First-principles data

Q: What does r2SCAN with HSE06 band edges give for Fe replacing Ca in orthorhombic Ca2Sn (4c (0.16, 0.25, 0.57))?
A: The unpaired electrons (charge 0) is 4 and the unpaired electrons (charge -1) is 3.

Q: What does r2SCAN+rVV10 give for a neutral vanadium vacancy in CuVO4 (space group #74) (V-rich)?
A: The defect formation energy is 11.22 eV.